{"formula": "NaFeO6Cl", "sg": "P312", "xc": "TASK", "remark": "doubtful", "electron effective mass [electron masses]": 6.80}
{"formula": "In₃GaAl₂P₆", "sg": "No. 25", "xc": "DFT (r2SCAN)", "remark": "doubtful", "electron effective mass [electron masses]": 0.36}
{"formula": "Ti₂SnO₆", "sg": "No. 162", "xc": "WC", "electron effective mass [electron masses]": 0.74}
{"formula": "Cs4OCl2", "sg": "I4/mmm", "xc": "DFT (PBEsol)", "electron effective mass [electron masses]": 0.44}
{"formula": "Na₂LiPSe₄", "sg": "No. 82", "xc": "rMGGAC", "electron effective mass [electron masses]": 0.68}
{"formula": "Cs₂NaInI₄", "sg": "No. 10", "xc": "DFT (PBEsol)", "electron effective mass [electron masses]": 0.51}
{"formula": "Li₂SiTeO₆", "sg": "No. 146", "xc": "DFT (r2SCAN)", "electron effective mass [electron masses]": 0.67}
{"formula": "ordered NaLaSe₁.₅S₀.₅", "sg": "No. 8", "xc": "PBEsol+D3(BJ)", "remark": "doubtful", "electron effective mass [electron masses]": 0.49}
{"formula": "Hg₃PClI₂", "sg": "No. 6", "xc": "DFT (r2SCAN)", "electron effective mass [electron masses]": 0.16}
{"formula": "N₂Se₃O", "sg": "No. 9", "xc": "r²SCAN+D3(BJ)", "remark": "doubtful", "electron effective mass [electron masses]": 2.89}
{"formula": "Sr2CaSnTe2Se2", "sg": "P2/m", "xc": "DFT (r2SCAN)", "remark": "doubtful", "electron effective mass [electron masses]": 0.31}
{"formula": "Ca₂CdZn₂Te₅", "sg": "No. 119", "xc": "HSEsol", "electron effective mass [electron masses]": 0.17}
{"formula": "LiCdP", "sg": "No. 186", "xc": "DFT (PBEsol)", "electron effective mass [electron masses]": 0.05}
{"formula": "Rb2PdF2I2", "sg": "Pmm2", "xc": "DFT (r2SCAN)", "electron effective mass [electron masses]": 0.86}
{"formula": "HgGaAlTe₃Se", "sg": "No. 1", "xc": "TASK", "electron effective mass [electron masses]": 0.20}
{"formula": "ordered PbCdS₁.₅Se₀.₅", "sg": "No. 166", "xc": "TASK", "electron effective mass [electron masses]": 0.23}
{"formula": "Ga₃Al₄Sb₇", "sg": "No. 119", "xc": "DFT (PBEsol)", "electron effective mass [electron masses]": 0.06}
{"formula": "KTl3Br4", "sg": "Pm-3m", "xc": "TASK", "electron effective mass [electron masses]": 0.37}
{"formula": "LiGaS₂ (lithium gallium sulfide)", "sg": "No. 122", "xc": "DFT (PBEsol)", "electron effective mass [electron masses]": 0.33}
{"formula": "SnPb5S2Te4", "sg": "Cm", "xc": "TASK", "electron effective mass [electron masses]": 0.26}
{"formula": "CdAlNO", "sg": "Pmc21", "xc": "DFT (PBEsol)", "electron effective mass [electron masses]": 0.21}
{"formula": "Cs₃ClBr₂", "sg": "No. 164", "xc": "WC", "electron effective mass [electron masses]": 0.38}
{"formula": "Zn4SiGeO8", "sg": "F-43m", "xc": "DFT (PBEsol)", "electron effective mass [electron masses]": 0.26}
{"formula": "MgPb2S2Se", "sg": "I4/mmm", "xc": "PBEsol+D3", "electron effective mass [electron masses]": 0.23}
{"formula": "ScInAl₂O₆", "sg": "No. 164", "xc": "DFT (r2SCAN)", "electron effective mass [electron masses]": 0.46}
{"formula": "K₃Rh₃Te₅Se", "sg": "No. 8", "xc": "DFT (r2SCAN)", "remark": "doubtful", "electron effective mass [electron masses]": 0.27}
{"formula": "AuCuSc₂Te₄", "sg": "No. 121", "xc": "HISS", "electron effective mass [electron masses]": 0.43}
{"formula": "BeMgSn₂As₄", "sg": "No. 121", "xc": "hybrid DFT (HSE06)", "remark": "doubtful", "electron effective mass [electron masses]": 0.14}
{"formula": "BaSI", "sg": "No. 71", "xc": "TPSS", "electron effective mass [electron masses]": 0.84}
{"formula": "ordered LiNbSe₁.₅Te₀.₅", "sg": "No. 156", "xc": "MS2", "electron effective mass [electron masses]": 0.52}
{"formula": "Sc2Se3", "sg": "P-3m1", "xc": "mBEEF", "electron effective mass [electron masses]": 0.64}
{"formula": "SrCd₂C₃N₆", "sg": "No. 12", "xc": "DFT-LDA", "remark": "doubtful", "electron effective mass [electron masses]": 0.78}